First-principles data

rev-vdW-DF2 predicts that Ti2SiTe6 (space group C2/m) (+1% biaxial strain in the (001) plane) has an atomic volume of 28.4 Å^3/atom. GGA-PBEsol gives a sheet of Hf3S2Se2Te2 (-0.5% biaxial strain in its plane) an average distance from each atom to its closest neighbor of 2.608 Å, a thickness excluding van der Waals radii of 3.880 Å, a minimum first-shell coordination distance d_min of Te of 2.862 Å and a maximum distance from Te to its first-shell neighbors of 2.884 Å. LDA predicts that hcp La (space group P63/mmc) (biaxially strained by +3% in the (0001) plane) has a lattice parameter a of 3.673 Å, a unit-cell parameter c of 5.764 Å, a mass per unit volume of 6.849 g cm⁻³, an average distance from each atom to its closest neighbor of 3.578 Å, a minimum first-shell coordination distance d_min of La of 3.578 Å and a maximum distance from La to its first-shell neighbors of 3.673 Å. In the lab, unstrained La (hexagonal, P63/mmc) shows a density of 6.145 g/cm³ (293 K). r²SCAN gives Fe (space group I4/mmm) a net spin moment of 0.00 μB per atom. In the lab, Fe (bct, I4/mmm) shows a saturation moment per atom of 2.2 μB (40 K, 0.8 nm film on MgO(001), Au capped, polarised neutron reflection).